Calculated properties

NiSe, nanosheet; DFT (PBEsol); mean NN distance: 2.337 Å; thickness d from the bottommost to the topmost atom: 2.983 Å; lattice parameter a: 3.598 Å; average distance from the Ni site to its 8 nearest neighbors: 2.441 Å